First-principles data

transition-state theory on r2SCAN+rVV10 gives the ligand transfer F* + SiCl(CH3)3 → Cl* + SiF(CH3)3, which hands Cl to a top La atom (originally bonded to 9 F) on LaF3 (0001) (1.33 nm² slab cell) (remark: this method missed its lab check on barriers) a log10 r (r in s⁻¹ per free site) from the gas phase at 1 Torr, 150 °C of -2.6, a log10 r (r in s⁻¹ per free site) from the gas phase at 1 Torr, 250 °C of -2.2, a log10 r (r in s⁻¹ per free site) from the gas phase at 1 Torr, 350 °C of -1.9, a log10 of the rate constant (s⁻¹) from the adsorbed state at 150 °C of 2.5, a log10 of the rate constant (s⁻¹) from the adsorbed state at 250 °C of 4.1 and a log10 of the rate constant (s⁻¹) from the adsorbed state at 350 °C of 5.2.